Simulation summary

According to transition-state theory on optB88-vdW//r2SCAN+rVV10 (no better than guessing on published processes), the initial uptake of tricarbonyl(cycloheptatriene)molybdenum after the inhibitor butanal (100 Pa; a layer with a one-molecule gap in each cell wherever it stays) on Mo(110) (bare) against a-Si₃N₄ terminated by NH₂ at 4.3 per nm² and NH at 4.3 per nm² (precursor partial pressure 10 Pa) (remark: r2SCAN+rVV10 missed its lab check on sticking probabilities; first steps on ideal surfaces, not a film's selectivity; one patch of a glass that a learned potential made; the slab has a lower form; this approach missed its lab check on selectivity; uptake on Mo(110) is rough) has a log10 uptake rate on Mo(110) minus log10 uptake rate on Si₃N₄ at 150 °C of -21.4, a log10 uptake rate on Mo(110) minus log10 uptake rate on Si₃N₄ at 250 °C of -17.8 and a log10 uptake rate on Mo(110) minus log10 uptake rate on Si₃N₄ at 350 °C of -15.4.